The etch step (*CH2)SiF3 + HCl(g) → *CH3 + SiClF3(g) (HCl breaking the last Si-C back bond) on (101)-oriented α-cristobalite SiO2 with 4.9 single surface silanol groups per square nanometer (1.63 nm² surface cell) was studied in r2SCAN+rVV10, where its interatomic distance between the newly bonded C and H atoms in the product equals 1.09 angstrom. the reaction AlH(CH3)2* → Al(CH3)2* + H* on Al/Sc-terminated Al3Sc(111) precovered with 8.6 Cl per nm² (1.16 nm² cell) was studied in r2SCAN+rVV10//rev-vdW-DF2 (remark: this method puts whole depositions too far uphill; the layer rearranges into a higher form than its reference, and a lower one may exist), where its ΔrE for separately adsorbed species equals -0.32 eV. A C atom (bonded to H and 2 C, and to Si of the surface) of intact adsorbed pyridine on (2×2) adatom and rest-atom reconstruction of bare Si(111) (adsorbate coverage of 0.65 per nm²) was studied in PBEsol ΔSCF on r2SCAN+rVV10 geometries (remark: not checked against measurements; the real surface's full reconstruction is left out), where its core-level C 1s binding-energy shift (relative to C bonded to H and 2 C in gaseous pyridine, 1.39 and 1.39 Å from its heavy neighbours) equals -1.88 eV. Within r2SCAN+rVV10, a shorted capacitor of polar (Pca21) Hf0.5Zr0.5O2 (001) between O-ended RuO2(100) electrodes (8 cation planes thick, ordered alloy, rutile RuO2 strained to fit the film, abrupt single-domain model, polarization counted from cubic fluorite, with 1 O removed for each outermost cation at its top interface, polarized away from the top interface) (remark: the same calculation in HSE06 missed its lab check; an electrode reconstructed; sensitive to spin) is found to have an electron barrier Φe at the interface with negative bound polarization charge of 2.23 eV, an n-type SBH (polarization into the interface) of 1.81 eV, a hole Schottky barrier height with polarization pointing away from the interface of 2.37 eV and a hole Schottky barrier height with polarization pointing toward the interface of 2.78 eV. diffusion of the interstitial H along the coincidence interface of NiAl(110) with Ru(0001) (8:15 lattice match, 30° rotation, strains of -0.2% and -2.2% in Ru) was studied in r2SCAN (remark: this method missed its lab check; an idealized interface), where its ΔE_seg (reference: same defect in bulk NiAl, negative = segregation favored) equals -0.60 eV. A Si-on-Hf substitution in HfO2 (#29) (spin magnetic moments of 0 and 1 μB in charge states 0 and -1, respectively, metastable in charge state 0) was studied in HSE06 (remark: from an extrapolated curve; such barriers missed their lab check, and real ones can be far lower), where its classical barrier for electron capture at charge state 0 (configuration-coordinate diagram) equals 0.07 eV, its Marcus activation energy for electron capture by the defect in charge state 0 equals 0.07 eV and its Marcus-theory energy barrier to hole capture, initial charge -1 equals 1.25 eV. An O atom (bonded to 2 In, 1 Ga and 1 Zn; 3.40 Å from the defect) at an O vacancy (charge 0; the missing O was bonded to 3 In and 1 Zn; nearest metals In at 1.7 Å, Zn at 1.9 Å, In at 2.5 Å, In at 2.6 Å and In at 3.2 Å) in a-In–Ga–Zn–O with cation ratio In:Ga:Zn = 2:1:3 was studied in LAK on r2SCAN geometries (remark: such values missed their lab check; a learned potential made the glass; includes a lasting rearrangement of the glass), where its NQCC C_Q for ¹⁷O equals -2.40 MHz. A freestanding 0.71 nm (10-10) film of Ta2N (#164) (8 atomic planes thick, tantalum outermost on each side, initially 0.89 Å from the tantalum plane beneath, conduction along [1-210] at 300 K) was studied in RPBE on rescaled r2SCAN geometries (remark: not checked against measurements; functionals differ widely on its moments), where its ballistic conductance divided by width (Gb/W) equals 7.27 G₀/nm, its area-normalized ballistic conductance equals 0.786 ×10¹⁵ S/m², its ballistic conductance per area normalized to the bulk value equals 1.16 and its σ/σ_bulk in the constant relaxation time approximation with τ = τ_bulk equals 0.598. Within HSE06 ΔSCF on r2SCAN geometries, a La-on-Hf substitution complexed with a La-on-Zr substitution in ZrHfO4 (#7) (polar orthorhombic phase, Hf and Zr in alternate (001) planes, charge 0, atom: O with 1 Hf at 2.06 Å, 1 Zr at 2.06 Å and 2 La at 2.42 to 2.43 Å, 2.4 Å from the defect) (remark: such values missed their lab check) is found to have an O 1s XPS chemical shift vs. the equivalent site in the defect-free crystal of -0.49 eV and an O 1s binding energy minus its site-averaged value in the defect-free lattice of -0.25 eV. Within ωB97X-D3(BJ), an intermediate of the gas-phase ligand exchange Ir(Me-amd)(CO)2 + AlCl3 → IrCl(CO)2 + Al(Me-amd)Cl2 (singlet, with both the old and the new bonds; Me-amd: N,N'-dimethylacetamidinate) is found to have a d(Ir–N) for the bond broken by the reaction of 2.08 angstrom, a MBO of the Ir–N bond that breaks in the reaction of 0.49, a d(Al–Cl) for the bond broken by the reaction of 2.25 angstrom, a MBO of the Al–Cl bond that breaks in the reaction of 0.78, a r(Ir–Cl) for the bond made in the reaction of 2.39 angstrom and an Ir-Cl Mayer bond order (bond formed by the reaction) of 0.44. an α-In2Se3-type monolayer of GaInS2Se with S-Ga-Se-In-S stacking from the bottom (vs. polar structure (tetrahedral metal below), AbCaB phase with octahedral metals and centred middle anion, lattice relaxed separately) was studied in r2SCAN (remark: not checked against measurements), where its energy difference ΔE with respect to the polar phase equals 377.21 meV per 5-atom cell. Within r2SCAN+rVV10, GaN(0001), with OH on three in four of the top Ga atoms and H2O on the rest, after adsorbing 1.9 HF per nm² (1.05 nm² cell) (remark: a rebuilt layer, which a real surface needn't reach; from a provisional projection; the polar slab has an unscreened field; the starting surface has a lower form) is found to have a pre-modification mean ICOHP of the back bonds to Ga that survive, at surface N that becomes bonded to 1 added H of -5.75 eV and a mean ICOHP per intact N–Ga back bond in the modified surface, surface N carrying 1 added H of -5.64 eV. solid Hf(C15H28N3)(NMe2)3 (C15H28N3 has SMILES CN(C)C(=NC1CCCCC1)[N-]C1CCCCC1) (hypothetical molecular crystal built by substitution into the Ti analogue's structure, P21/c, 4 f.u. per primitive cell) was studied in r2SCAN+rVV10//rev-vdW-DF2 (remark: the same calculation in rev-vdW-DF2 missed its lab check on differences between like compounds), where its electronic energy change on sublimation (no vibrational terms) equals 152.6 kJ mol⁻¹ and its subl. enthalpy (298 K, ΔE_static − 2RT approximation) equals 147.7 kJ mol⁻¹. Within HSE06, one added water molecule (whole or as two hydroxyls) in amorphous Ga2O3 (at a site beside a void where it rests at charge 0 as two hydroxyls, with O bonded to Ga at 1.89 Å, Ga at 2.10 Å, and O bonded to Ga at 1.87 Å, Ga at 1.90 Å) (remark: a learned potential made the glass; not checked against measurements, and a related check on crystals missed; one site in one model; includes a lasting rearrangement of the glass) is found to have a dissociation energy ΔE_diss (intact molecule → two hydroxyls) of -0.66 eV. Within harmonic transition-state theory on optB88-vdW//rev-vdW-DF2, the Langmuir–Hinshelwood step cyclo[CCH(O)CH2CH2CHCHCH2CH2](a) + O(a) → cyclo[CCH(O)CH2CH2CCHCH2CH2](a) + OH(a) over Rh(100) (remark: the same calculation in rev-vdW-DF2 missed its lab check on barriers) is found to have a log10 k_fwd (s⁻¹ per site, unit coverages) at 200 °C of 1.2, a log10 k_fwd (s⁻¹ per site, unit coverages) at 300 °C of 3.3, a log10 k_fwd (s⁻¹ per site, unit coverages) at 400 °C of 4.7 and a log10 of the reverse reaction rate per site in s⁻¹ at unit coverages and 300 °C of 0.7. Within HSE06 on r2SCAN geometries, c-SrTiO3:Ge (Pm-3m) with Ge_Ti on 6.25% of Ti sites, 1.0×10²¹ cm⁻³ (periodic charge-neutral doping, pristine r2SCAN lattice constants, SOC not included) (remark: not checked against measurements) is found to have a host-band free-carrier density normalised to the dopant density of 0.00, a theoretical forbidden energy gap of the dopant-free host of 3.306 eV and a theoretical Eg between filled and empty bands (doped supercell, sampled k-points) of 3.345 eV.